Q: What does DFT-PBE give for ZrHf3Si4S4 (I4mm, #107) (biaxially strained by +0.8% in the (100) plane)?
A: The cell length c is 16.37 Å, the density ρ is 7.025 g/cm³, the ⟨d_NN⟩ is 2.598 Å, the shortest S–X distance (X in the first shell) is 2.649 Å, the longest S bond length in the first coordination shell is 3.211 Å and the perpendicular strain ε_⊥ along the (100) normal is -0.338 %.